Task: estimate the r²SCAN+rVV10 result for monoclinic AuGeSe3 (C2/m, #12).
Answer: nearest neighbours (Ge–Se) 2.39 Å and nearest neighbours (Au–Se) 2.55 Å

Q: What does r²SCAN+U give for triclinic CoLi2NaF6 (P1, #1)?
A: The nearest neighbours (Co–F) is 1.86 Å, the nearest neighbours (Li–F) is 1.88 Å and the nearest neighbours (Na–F) is 2.18 Å.